| Formula | Symmetry | System | Method | Remark | Result |
|---|---|---|---|---|---|
| Co6 Fe1 Ni1 | Cmmm | - | r²SCAN | - | bulk modulus K 207 GPa |
| O2 Rb5 Rh1 Te1 | P4/mmm | - | GGA-PBEsol | - | formation energy per atom -0.96 eV per atom |
| Ca1 Mg1 Si7 Sr1 | P4̄m2 | in the SrCaMgGa₇ lattice | r²SCAN | - | calculated bandgap energy 0.00 eV |
| As5 Ga3 In3 P1 | R3 | - | MACE-MPA-0 (machine-learned potential) | - | volume per atom 26.3 Å^3/atom |
| Hg5 Mg2 S1 Te6 | Cm | - | HSE06 | - | calculated direct gap Eg,dir 0.675 eV |
| Al5 Cu2 | R3̄m | biaxially strained by -1.6% in the (0001) plane | EAM (force field) | - | volume per atom 15.2 Å^3/atom |
| BaSr3O3 | Ima2 | - | PBEsol+D3 | doubtful | CBM effective mass 0.29 m0 |
| Hg4 Pb1 S5 | I4/mmm | at p = 0.5 GPa | r²SCAN | - | volumetric strain -0.733 % |
| Al1 B3 Ga4 Sb8 | Pmm2 | - | PET-OMat-S (machine-learned potential) | without LO-TO splitting | maximum zone-center phonon frequency (no LO-TO splitting) 503 cm⁻¹ |
| Be2 F5 K1 | C2 | +0.5% [001] uniaxial strain | HSE06+BSE | - | Eb (lowest direct exciton) 2.102 eV; energy of the lowest optically active exciton 7.375 eV; BSE refractive index at 589 nm 1.377 |
| Ag1 Ga1 Hg2 Te4 | I4̄ | - | r²SCAN | doubtful: the gap is so narrow that the bands may be crossed or inverted | calculated direct gap Eg,dir 0.096 eV |
| Co5 Ni7 | C2/m | - | MEAM (force field) | - | lowest optical phonon frequency at Γ (imaginary shown as negative) 153.4 cm⁻¹ |